Computed values

When (2,4-dimethylpentadienyl)(ethylcyclopentadienyl)ruthenium adsorbed on Ru(0001), with a full layer of H in fcc hollows (coverage 0.99 × 10¹⁴ cm⁻², molecular state) is calculated with r2SCAN+rVV10, the shortest nonbonded distance from adsorbate H to surface Ru is 2.92 Å and the largest change in Ru-C bond length on adsorption is -0.025 Å.